First-principles data

TiVO₄(NO₃) (Imm2, orthorhombic) by r2SCAN+rVV10 -> calculated minimum direct energy gap 2.51 eV
YIr2O6 (P-31m) by r²SCAN -> stabilisation energy of spiral magnetic order with respect to the lowest-energy collinear order 0.0 meV per magnetic atom, relative reduction in the energy cost of a spin twist due to competing magnetic couplings 0.00 %, departure from collinearity between the closest mutually rotated neighbouring moments in the spiral 0.00 °, turn angle per unit length of the magnetic spiral 0 ° per nm
GaReI6 (P-1) by r2SCAN+rVV10 -> D_calc 5.52 g/cm^3, formation energy with respect to competing phases 7 meV/atom, cohesion energy 2.77 eV/atom
HoFe4Al8 (I4/mmm), (211) surface by r²SCAN -> surface energy per unit area 1.9 J m-2